Simulation summary

* InHS (space group P-1): r2SCAN+D3(BJ) volume 22.2 Å³/atom
* WPtAl (space group P4/nmm): DFT-r2SCAN energy of formation -0.34 eV/atom
* LaVN₂ (space group P4/mmm): DFT-PBEsol energy of formation -1.28 eV/atom
* VMoMnGe (space group F-43m): DFT-PBEsol (remark: not the ground state) density of states within about 0.4 eV of the Fermi level 0.911 states/eV per atom, spin polarisation near the Fermi level -10.88 %
* Ba₂RuNbO₆ (space group Fm3̄m): DFT-r2SCAN energy of formation -2.74 eV/atom
* Cr₂Mn₃In (space group P4/mmm): DFT-r2SCAN density of states within about 0.4 eV of the Fermi level 0.790 states/eV per atom
* tetragonal SrMoO₄: DFT-r2SCAN calculated band gap 4.12 eV
* TaCoPtAl (space group Pmma): DFT-PBEsol (remark: doubtful: the average over energy may be far from the value at the Fermi level itself, and can even change the other way) density of states within about 0.4 eV of the Fermi level 0.768 states/eV per atom
* NaAgCdSeS (space group P3m1), superlattice period 1 + 1: PET-OMAD-S (machine-learned potential) energy of formation -0.57 eV/atom
* ordered KBr₀.₅Cl₀.₅ (space group P4/mmm), superlattice period 1 + 1: DFT-r2SCAN mean electronic relative permittivity 2.344, long-wavelength refractive index (mean over directions) 1.531, birefringence (extraordinary less ordinary index) -0.002
* AgPtB (space group P3̄m1), superlattice period 4 + 4: DFT-HSE06 density of states within about 0.4 eV of the Fermi level 0.331 states/eV per atom
* LiLa₂AuO₂TeS (space group Pm), superlattice period 2 + 2: DFT (LDA) (remark: doubtful: it includes the strain energy of another functional's geometry) energy of formation -2.30 eV/atom
* MgSnO₃ (space group Cmcm): GW (G0W0@r2SCAN) median energy of the optical transitions 11.55 eV
* BaLaCuS₃ (space group P2₁/m): DFT-PBEsol energy of formation -1.74 eV/atom
* AgAu (space group Pbcm), superlattice period 2 + 2: DFT-r2SCAN bulk modulus 125 GPa
* Nb₃Zn (space group Pm3̄n): SevenNet-0 (machine-learned potential) bulk modulus 153 GPa
* SrMg3Ag2 (space group P6/mmm): DFT-HSE06 density of states within about 0.4 eV of the Fermi level 0.427 states/eV per atom
* IrCo₄ (space group I4/m): SevenNet-l3i5 (machine-learned potential) shear modulus (Hill average) 101.6 GPa, Young's modulus (Hill average) 264.2 GPa, elastic constant C11 321.9 GPa, elastic constant C12 132.6 GPa, elastic constant C13 199.5 GPa, elastic constant C33 278.9 GPa
* ordered PbSnTe₀.₅S₀.₅Se (space group Cm), superlattice period 1 + 1: optB88-vdW (remark: doubtful) hole mass (harmonic mean over directions) 0.293 m_e
* C15 TaCr₂: PBEsol+DMFT largest lasting moment of a d shell in the paramagnet 0.208 μB, largest instantaneous moment of a d shell 1.969 μB, mass enhancement of the quasiparticles 1.214
* HfTiC (space group R3m), 1 + 1 superlattice: PET-OMAD-S (machine-learned potential) volume 14.6 Å³/atom
* CrSCl, sheet, two layers, parallel, Cl over Cr: LDA (VWN) calculated band gap 0.65 eV
* ordered MgSi₀.₅Ge₀.₅O₃ (space group C2/m), superlattice period 1 + 1: DFT-r2SCAN mean electron mass 0.38 m_e
* ordered LiAuSe₀.₅S₀.₅ (space group Amm2), superlattice period 1 + 1: PET-OMAD-S (machine-learned potential) energy of formation -0.60 eV/atom